{"compound": "Ru thermal ALD on Ru(0001) with RuF5 as the precursor and N2H4 as the co-reactant", "system": "doses: 10 Pa for 2 s then 100 Pa for 10 s, with 5 s purges", "method": "a mean-field microkinetic model on r²SCAN+rVV10//rev-vdW-DF2 (worse than guessing on published processes)", "remark": "this model missed its lab check; self-limited growth", "net Ru growth per cycle (400 °C) [atoms/nm²]": 0.77}
{"compound": "thermal ALD of RuSi on Ru/Si-terminated CsCl-type RuSi(110) from Ru(tmm)(CO)3, then SiHCl3, then H2", "system": "doses: 10 Pa for 2 s then 100 Pa for 10 s then 100 Pa for 10 s, with 5 s purges, tmm: trimethylenemethane", "method": "a mean-field microkinetic model on r²SCAN+rVV10//rev-vdW-DF2 (worse than guessing on published processes)", "remark": "this model missed its lab check; the model has no sink for the precursor's carbon, so any that stays limits growth; some by-products' volatility is assumed; self-limited growth; the amount may depend on the film's assumed reach", "net Ru growth per cycle (400 °C) [atoms/nm²]": 0.25, "net Si growth per cycle (400 °C) [atoms/nm²]": 0.35}